* amorphous In-Ga-Zn oxide (In:Ga:Zn = 1:3:2), O atom (bonded to 2 In and 2 Ga; 2.86 Å from the defect) at interstitial H (charge +1; as a hydroxyl; nearest metals Ga at 2.5 Å, Ga at 2.5 Å, Ga at 3.3 Å, Zn at 3.4 Å and Ga at 3.5 Å): r²SCAN (remark: not checked against measurements; a learned potential made the glass; without the cell's charged background, about 0.2 eV higher per unit of positive charge; with the core hole its sign may differ) initial-state O 1s core-level binding energy shift relative to the O average in the defect-free film 0.40 eV, O 1s BE shift (initial state only, same atom, defective minus pristine) -0.07 eV